{"compound": "gaseous 2-dimethylaminoethanol (Hdmae)", "system": "N atom (bonded to 3 C), isolated molecular species", "method": "RPBE ΔSCF on r2SCAN+rVV10 geometries", "binding energy Eb of the nitrogen 1s level with respect to the vacuum level on a scale anchored to one measured peak [eV]": 404.97, "N 1s binding energy shift relative to N bonded to 3 H in gas-phase NH3 [eV]": -0.55}
{"compound": "(101) face of alpha-cristobalite SiO2 carrying 4.9 hydroxyls per square nanometre as single silanols", "system": "N atom (in C7H13HfN2; bonded to 2 H and Hf; accepting an H bond from O) of the adsorbed product of the step O-Hf(C5H5)(NMe2)2* + NH3 → O-Hf(C5H5)(NH2)(NMe2)* + HNMe2 (earlier: HfCp(NMe2)3 binds at O-H and loses NMe2 as HNMe2), coverage 0.61 × 10¹⁴ cm⁻²", "method": "PBEsol ΔSCF on r2SCAN+rVV10 geometries", "remark": "its lab check passed, but had no case like this; the product may have lower forms", "N 1s core-level binding energy (CLBE, from the surface's pre-adsorption vacuum level, aligned to one measured peak) [eV]": 403.85}
{"compound": "(10-10) face of beta-Si3N4 bearing 4.5 NH2 and 4.5 NH species per square nanometre", "system": "surface N atom (bonded to H and Si, and to Si of the adsorbate; accepting an H bond from N, donating an H bond to N; 0.1 Å above the adsorbate-free surface's top heavy atom) beside the adsorbed product of the step N-H* + SiMe3(NMe2) → N-SiMe3* + HNMe2, coverage 0.76 × 10¹⁴ cm⁻²", "method": "r2SCAN ΔSCF on r2SCAN+rVV10 geometries", "remark": "its lab check passed, but had no case like this; the product may have lower forms", "N 1s core-level binding energy (CLBE, from the surface's pre-adsorption vacuum level, aligned to one measured peak) [eV]": 401.73, "EB(N 1s) − EB(substrate N 1s) [eV]": 0.38, "N 1s initial-state shift vs. the substrate line [eV]": -0.04, "ΔBE_final(N 1s) vs. substrate peak [eV]": 0.42}
{"compound": "amorphous SiO2 film with TiN(001) top and bottom electrodes and 1.7 × 10¹⁴ cm⁻² of extra oxygen", "system": "N atom (bonded to 1 Si at 1.71 Å and 5 Ti at 2.19 to 2.68 Å; 0.5 Å outside the electrode's outer plane) in a stack", "method": "PBEsol ΔSCF on r2SCAN geometries", "remark": "atoms' shifts narrowly missed their lab check; one small model of the interface", "N 1s core-level binding energy referenced to EF and calibrated against one experimental peak [eV]": 397.49, "ΔBE (N 1s, vs. electrode-interior mean) [eV]": 0.05, "N 1s BE shift due to initial-state effects, relative to the average BE inside the electrode [eV]": -0.26, "final-state contribution to the N 1s core-level shift relative to the mean line inside the electrode [eV]": 0.31}
{"compound": "hydroxylated m-HfO2(-111) with terminal and bridging OH coverages of 2.3 and 2.3 nm⁻²", "system": "N atom (in C6H17HfN2; bonded to 2 C and Hf, and to Hf of the surface) of the adsorbed product of the step O-Hf(NEtMe)3* → O-HfH(NEtMe)2* + MeN=CHMe (earlier: Hf(NEtMe)4 binds at O-H and loses NEtMe as HNEtMe), coverage 0.76 × 10¹⁴ cm⁻²", "method": "PBEsol ΔSCF on r2SCAN+rVV10 geometries", "remark": "its lab check passed, but had no case like this; the product may have lower forms", "N 1s core-level binding energy (CLBE, from the surface's pre-adsorption vacuum level, aligned to one measured peak) [eV]": 403.12}
{"compound": "a-Al2O3/a-In3GaZn2O8 stack", "system": "added N atom (bonded to 1 H at 1.02 Å, 1 Ga at 1.91 Å, 1 Zn at 1.98 Å and 1 Al at 2.00 Å; 0.6 Å into the amorphous In3GaZn2O8 from the interface) at an O vacancy with added NH (charge 0; 1.1 Å into the amorphous In3GaZn2O8 from the interface) in a stack", "method": "HSE06 ΔSCF", "remark": "atoms' shifts narrowly missed their lab check; one small model of the interface", "ECL(N 1s) − E_VBM(a-In3GaZn2O8) on a binding-energy scale calibrated to one measured line [eV]": 394.60}
{"compound": "pristine CoSi2(111) terminated by a complete Si–Co–Si triple layer", "system": "N atom (in H7NSi3; bonded to 3 Si, and to Si of the surface) of reacted trisilylamine (split into H7NSi3 (on Co and Si), H (on Co) and H (on Co and Si)), coverage 0.91 × 10¹⁴ cm⁻²", "method": "RPBE ΔSCF on r2SCAN+rVV10 geometries", "remark": "its lab check passed, but had no case like this; other products may be lower", "N 1s core-level binding energy relative to EF (calibrated against one experimental peak) [eV]": 397.99}
{"compound": "clean W(110)", "system": "N atom (in NH; bonded to H, and to 3 W of the surface) of reacted NH2 (split into NH (on W) and H (on W)), coverage 0.88 × 10¹⁴ cm⁻²", "method": "RPBE ΔSCF on r2SCAN+rVV10 geometries", "remark": "its lab check passed, but had no case like this; other products may be lower", "N 1s core-level binding energy relative to EF (calibrated against one experimental peak) [eV]": 397.52}